| crystal | space group | system | functional | result |
|---|---|---|---|---|
| RbInBr3 | Imm2 | - | PET-OMat-S+D3(BJ) (machine-learned potential) | average volume per atom 40.0 Å³ per atom |
| Hf3ZrRu4Sb4 | P-43m | - | DFT-LDA | computed VBM–CBM gap 0.00 eV |
| Sc2GaAlN4 | P3m1 | - | r2SCAN meta-GGA | conduction-band effective mass 0.30 mₑ |
| TlLaSTe | R3m | - | AM05 | computed VBM–CBM gap 1.55 eV |
| TiZr2S2Se4 | C2/m | - | r2SCAN+D3(BJ) | formation energy -1.57 eV per atom |
| NbMo3CN3 | P3m1 | - | SevenNet-l3i5 (machine-learned potential) | C44 89.88 GPa; ν_VRH 0.347; v_L (polycrystal) 7.649 km s⁻¹; polycrystalline transverse sound velocity 3.706 km s⁻¹; Debye temperature (elastic) 565.2 K |
| Lu2BiSbO6 | R3 | (0001)-plane biaxial strain: -1% | r2SCAN meta-GGA | static ε_r 10.2 |
| KNaSnF6 | P312 | - | SevenNet-0 (machine-learned potential) | bulk elastic modulus 22 GPa |
| Pb3SnO6 | R-3 | at a pressure of 6 GPa | HSE06 hybrid DFT | average volume per atom 13.7 Å³ per atom |
| AlLaRu2Ge2 | P4mm | - | r2SCAN+rVV10 | average DOS within approximately ±0.2 eV of the Fermi level 0.555 states/eV per atom |
| Mg3Sc2Os | P4/mmm | - | AM05 | wavenumber of the lowest-lying optical phonon at the Brillouin zone centre (negative if imaginary) 94.03 cm⁻¹ |
| Ti2C | R-3m | - | HSE06 hybrid DFT | average DOS within approximately ±0.2 eV of the Fermi level 0.506 states/eV per atom; average Fermi velocity 3.704 10⁵ m/s |